Computed values

With scalar-relativistic ωB97M-V, we obtain for an isolated pair of neutral Hf and Os atoms (lowest electronic state found, spin-unrestricted) (remark: unlike r2SCAN's) a net number of unpaired spins (0.6 Å apart) of 0.00 and a net number of unpaired spins (0.8 Å apart) of 0.00. Calculations on an isolated neutral Si–Co atom pair (lowest electronic state found, unrestricted calculation) with scalar-relativistic LDA (remark: unlike r2SCAN's) yield a net number of unpaired spins (0.45 Å apart) of 1. Calculations on an isolated neutral V–Ba atom pair (lowest electronic state found, unrestricted calculation) with scalar-relativistic MP2 (remark: unlike r2SCAN's) yield a net number of unpaired spins (1.8 Å apart) of 1. With scalar-relativistic r²SCAN, we obtain for an isolated neutral Na–Pt atom pair (lowest electronic state found, unrestricted calculation) (remark: spin-contaminated, so the true ground state's may differ) a net number of unpaired spins (0.8 Å apart) of 1. With scalar-relativistic MP2, we obtain for an isolated neutral V–In atom pair (lowest electronic state found, unrestricted calculation) (remark: unlike r2SCAN's) a net number of unpaired spins (0.45 Å apart) of 0.00, a net number of unpaired spins (1.1 Å apart) of 2, a net number of unpaired spins (1.3 Å apart) of 0.00, a net number of unpaired spins (1.4 Å apart) of 0.00, a net number of unpaired spins (1.5 Å apart) of 6 and a net number of unpaired spins (2.4 Å apart) of 4. Calculations on an isolated pair of neutral N and Sr atoms (lowest electronic state found, spin-unrestricted) with scalar-relativistic r²SCAN yield a net number of unpaired spins (0.45 Å apart) of 1, a net number of unpaired spins (0.5 Å apart) of 1, a net number of unpaired spins (0.6 Å apart) of 1, a net number of unpaired spins (0.7 Å apart) of 1, a net number of unpaired spins (0.8 Å apart) of 1 and a net number of unpaired spins (0.9 Å apart) of 1. With scalar-relativistic r²SCAN, we obtain for an isolated neutral Mn–Xe atom pair (lowest electronic state found, unrestricted calculation) a net number of unpaired spins (1.3 Å apart) of 3, a net number of unpaired spins (1.4 Å apart) of 3, a net number of unpaired spins (1.5 Å apart) of 3, a net number of unpaired spins (1.6 Å apart) of 3, a net number of unpaired spins (1.8 Å apart) of 5 and a net number of unpaired spins (2 Å apart) of 5.